Computed values

lithium indium tungstate (C2/c) by DFT (r2SCAN) → average net Bader charge per Li atom 0.92 e, average net Bader charge per In atom 2.08 e, average net Bader charge per W atom 3.12 e, average net Bader charge per O atom -1.16 e
KU3O9 (Cmmm) by r²SCAN+U → electron density-of-states effective mass 18 m₀, N_c at 300 K 1.9e+21 cm^-3, separation between the lowest conduction band and the next one of the same spin 0.00 eV, hole density-of-states effective mass 28 m₀, effective density of states in the valence band at 300 K 3.8e+21 cm^-3, splitting between the top valence band and the next same-spin band 0.77 eV
KUWO6 (Imma) by hybrid DFT (HSE06) → calculated minimum direct energy gap 2.53 eV
CuHF3 (P21/c) by DFT (r2SCAN) → electron density-of-states effective mass 24 m₀, N_c at 300 K 2.9e+21 cm^-3, separation between the lowest conduction band and the next one of the same spin 0.00 eV, hole eff. mass 33 m₀, hole density-of-states effective mass 24 m₀, effective density of states in the valence band at 300 K 2.9e+21 cm^-3
SrCu2Sb2O4Se2 (I4/mmm) by r²SCAN+rVV10 → g(E_F) 0.30 per eV per atom
Y5AgAl2 (I4/mcm) by DFT (r2SCAN) → average net Bader charge per Y atom 1.30 e, average net Bader charge per Ag atom -2.44 e, average net Bader charge per Al atom -2.02 e
Ag3VSe2S2 (Cmm2) by hybrid DFT (HSE06) → calculated band-gap energy 1.6 eV
Mn5Pd4Au (P4/mmm) by DFT (r2SCAN) → ρλ along the worst axis 102 ×10⁻¹⁶ Ω m²
Ba3CaSn2 (Ibam) by DFT (r2SCAN) → electron m* (∥ a) 0.15 m₀, electron m* (∥ c) 0.18 m₀, electron effective mass along [010] 1.1 m₀
SrAg2TiF8 (P2/m) by DFT (r2SCAN) → stiffness matrix element C46 -3.9 GPa
ZrV (P4/nmm) by DFT (r2SCAN) → zirconium 4d occupation number per atom 3.1, normalized first moment of the occupied Zr 4d projected density of states about E_F -1.45 eV, vanadium 3d occupation number per atom 3.9, normalized first moment of the occupied V 3d projected density of states about E_F -1.35 eV
La2Cu15Al2 (R-3m) by DFT (r2SCAN) → ρλ along the worst axis 16.4 ×10⁻¹⁶ Ω m²
La3Zn2Ga (P4/mmm) by DFT (r2SCAN) → compression modulus 50 GPa
SrLa3Mg4 (Pmmm) by DFT (r2SCAN) → average Bader volume of Sr 24.0 Å^3, average Bader volume of La 33.8 Å^3, average Bader volume of Mg 34.1 Å^3
Ca8Sn2Bi (C2/m) by DFT (r2SCAN) → volume per atom 35 Å³ per atom
HfZrTiNi2Pd2As4 (Pm) by DFT (r2SCAN) → arsenic 4p occupation number per atom 3.8, normalized first moment of the occupied As 4p projected density of states about E_F -4.36 eV